Computed values

## ordered Hf₀.₅Zr₀.₅, slab cut parallel to the (11-20) plane, about 10 Å thick, with Li for the outermost Hf
AM05 results
workfunction: 2.59 eV